DFT results

Q: What does r²SCAN give for KNaLaNbO5 (P4/nmm)?
A: The net spin moment is 0.0 μB/atom.

Task: estimate the r²SCAN result for CaGaP (Pnma).
Answer: thermal-conductivity-weighted median phonon mean free path at 300 K from r2SCAN BTE calculations 18.1 nm and four-phonon scattering fraction for heat-carrying modes at 300 K from the Boltzmann transport equation with r2SCAN 7.0 %

Task: estimate the HSE06 with spin-orbit coupling result for Ca3SnSe4 (R-3m).
Answer: energy gap Eg from HSE06 with spin-orbit interaction 2.00 eV, signed inversion gap at the HSE06 level (positive if normal, negative if inverted) 2.00 eV and topological gap (HSE06) 0.00 eV

Q: What does r²SCAN give for Na2ZnSiTe4 (I-42m)?
A: The volume per atom is 29 Å³/atom.

Task: estimate the G0W0 from r2SCAN result for Ti3Tl (I4/mmm).
Answer: G0W0 quasiparticle lifetime of electrons 2 eV above the Fermi level 3.8 fs, mean free path for inelastic scattering of 2 eV electrons at the G0W0 level 0.6 nm, mean free path for inelastic scattering of 5 eV electrons at the G0W0 level 0.4 nm, quasihole lifetime at 2 eV from one-shot GW 3.0 fs and G0W0 hole inelastic mean free path at 2 eV 0.99 nm

Q: What does r²SCAN give for the (001) Ba3Au2Sn3 surface (Cmcm)?
A: The specific surface energy is 0.5 J/m2.

Task: estimate the Boltzmann equation in r2SCAN result for SrTb2Se4 (Pnma).
Answer: off-diagonal share of κ_lat at 300 K with the r2SCAN meta-GGA 12.76 %, κL anisotropy (max/min) at 300 K from the r²SCAN phonon BTE 2.78, minimum principal component of κph(300 K) from the BTE at the r²SCAN level 0.87 W/mK, r2SCAN average phonon linewidth-to-frequency ratio at 300 K 1.8 % and r2SCAN BTE lattice thermal conductivity at 300 K, averaged over x, y and z 1.51 W/mK

Q: What does anisotropic Eliashberg theory in r2SCAN give for HfSb (Cmcm)?
A: The anisotropic Migdal–Eliashberg critical temperature Tc calculated with r²SCAN is 0.3 K.